crystal  symmetry  case  theory  remark  surface energy σ [J/m^2]
BaInSiH  P3m1  (01-12) surface  r2SCAN+rVV10  may be polar  0.9
Ga4Pt3LiCs(001) slab  P4/mmm, #123  -  GGA-PBE  -  0.2
AuAgAc2(111) slab  Fm-3m, #225  -  GGA-PBE  -  0.7
PdBaSi3(103) slab  I4mm, #107  -  GGA-PBE  -  0.8
TiLiO2(100) slab  I41/amd, #141  -  GGA-PBE  -  0.9
Cu3Pd(111) slab  Fm-3m, #225  -  GGA-PBE  perhaps lowered by a distortion  1.4
PtDyP(11-22) slab  P-6m2, #187  -  r²SCAN  -  1.3
L12 Pd3Ti(221) slab  Pm-3m, #221  -  r2SCAN+rVV10  -  2.3